Computed values

formula, symmetry, functional, remark, result
Ga2Se5, C2/m, hybrid DFT (HSE06), -, computed VBM–CBM gap 1.76 eV
ThRu3Si2, P6/mmm, r2SCAN+rVV10, -, compression modulus 212 GPa
CsLiSe, "P4/nmm, tetragonal", DFT (r2SCAN), -, shear elastic modulus 13 GPa; E-modulus 32 GPa
AgGeSiP3, "Cc, monoclinic", hybrid DFT (HSE06), -, computed VBM–CBM gap 0.55 eV
Zr2V2C3, "C2/m, monoclinic", DFT (r2SCAN), -, compression modulus 207 GPa
ordered AgIn0.5Ga0.5Se0.5S1.5, "P1, triclinic", DFT (r2SCAN), -, heat of formation -0.59 eV atom⁻¹
SnGe7Te8, R3m, "the study of doping limits (r2SCAN+rVV10, against HSE06's band edges)", -, E_CBM − E_pin for n-type doping 0.689 eV; p-type doping limit above the VBM -0.62 eV
La4Sb3S (01-18) surface, "R-3m, rhombohedral", DFT (r2SCAN), "on (01−18), N next to La, H to La and Sb", "r2SCAN activation energy for NH3 dissociation from the gas phase 0.57 eV; E_a(NH3* dissociation, r2SCAN) 1.43 eV; r2SCAN transition-state energy for NH3 dissociation 0.567 eV; r2SCAN dissociative adsorption energy of NH3 (adjacent fragments) -0.41 eV"